Relaxed structures from a DFT study of the aqueous oxidation of the Si-Si bond of SiF-Si at a corner of a ten-atom cage cut from silicon and capped with H, as on a (111) face (a cluster model of silicon) by ClO⁻; 3 further explicit waters

They can include metastable forms and fragments. Learned potentials proposed many of the starting structures.

The reactants' complex (1 Cl, 1 F, 21 H, 4 O and 10 Si atoms, charge -1, singlet), relaxed in B3LYP-D4 in a continuum of water:
37
pbc="F F F"
F -1.726 2.834 -1.456
Si -0.486 1.799 -1.079
Si 0.179 2.19 1.134
Si 1.803 0.605 1.719
Si 1.286 -1.634 1.27
Si 0.549 -1.864 -0.941
Si 2.399 -1.366 -2.302
Si 3.108 0.836 -1.897
Si 3.667 1.099 0.37
Si 1.354 2.296 -2.458
Si -1.172 -0.393 -1.552
O -1.516 -0.349 1.696
Cl -1.44 -0.267 3.392
O -5.017 -1.516 1.056
O -2.493 -2.741 1.194
O -3.733 0.988 1.21
H 0.888 3.507 1.1
H -0.947 2.344 2.082
H 2.201 0.784 3.145
H 0.42 -2.292 2.274
H 2.597 -2.355 1.315
H 0.119 -3.267 -1.21
H 3.514 -2.309 -2.008
H 2.047 -1.513 -3.742
H 4.289 1.152 -2.753
H 4.802 0.19 0.695
H 4.128 2.497 0.599
H 1.776 3.711 -2.258
H 0.991 2.122 -3.893
H -1.353 -0.49 -3.03
H -2.474 -0.722 -0.925
H -4.674 -0.594 1.083
H -4.197 -2.055 1.115
H -2.306 -3.3 1.962
H -2.066 -1.849 1.401
H -2.848 0.523 1.354
H -3.669 1.398 0.336

The products' complex (1 Cl, 1 F, 21 H, 4 O and 10 Si atoms, charge -1, singlet), relaxed in B3LYP-D4 in a continuum of water:
37
pbc="F F F"
F 0.888 -2.378 -1.952
Si 0.978 -1.254 -0.755
Si 0.157 -2.214 1.226
Si 0.387 -0.644 2.956
Si 2.65 -0.049 3.145
Si 3.38 1.006 1.179
Si 2.12 2.96 0.851
Si -0.189 2.543 0.742
Si -0.913 1.278 2.586
Si -0.733 1.435 -1.253
Si 3.196 -0.483 -0.628
O -0.011 -0.054 -1.233
Cl -2.11 -0.041 -4.768
O -3.471 -1.682 -0.92
O -1.862 -2.552 -2.964
O -4.602 0.098 -2.808
H -1.266 -2.606 1.042
H 0.958 -3.427 1.548
H -0.065 -1.276 4.23
H 3.469 -1.266 3.403
H 2.827 0.88 4.295
H 4.815 1.388 1.327
H 2.397 3.879 1.991
H 2.558 3.64 -0.4
H -0.908 3.851 0.754
H -0.835 2.123 3.811
H -2.337 0.889 2.389
H -0.241 2.187 -2.433
H -2.197 1.249 -1.363
H 4.095 -1.647 -0.401
H 3.572 0.178 -1.908
H -2.819 -2.022 -1.582
H -2.941 -1.201 -0.268
H -1.893 -1.765 -3.565
H -0.924 -2.65 -2.736
H -3.856 0.108 -3.449
H -4.272 -0.481 -2.086

An intermediate (1 Cl, 1 F, 21 H, 4 O and 10 Si atoms, charge -1, singlet), relaxed in B3LYP-D4 in a continuum of water:
37
pbc="F F F"
F -0.273 -2.103 -2.546
Si -0.212 -0.923 -1.352
Si -0.414 1.312 -2.074
Si 0.733 2.805 -0.664
Si 3.045 2.606 -0.991
Si 3.661 0.404 -0.481
Si 3.32 0.12 1.817
Si 1.011 0.244 2.192
Si 0.217 2.362 1.58
Si -0.107 -1.432 0.975
Si 2.237 -1.067 -1.639
O -2.032 -1.18 -1.074
Cl -3.146 -1.094 -2.446
O -4.679 -1.857 1.737
O -3.034 -3.521 0.124
O -3.505 0.471 0.633
H 0.182 1.45 -3.437
H -1.819 1.799 -2.172
H 0.298 4.195 -0.994
H 3.367 2.926 -2.411
H 3.778 3.583 -0.136
H 5.103 0.193 -0.814
H 3.82 -1.21 2.267
H 4.033 1.161 2.611
H 0.718 0.017 3.639
H 0.818 3.403 2.46
H -1.262 2.413 1.777
H 0.679 -2.695 1.1
H -1.395 -1.669 1.683
H 2.727 -2.447 -1.317
H 2.569 -0.879 -3.089
H -4.317 -0.997 1.431
H -4.17 -2.513 1.214
H -2.637 -2.751 -0.341
H -3.493 -4.024 -0.565
H -2.922 0.947 1.244
H -2.899 -0.049 0.059
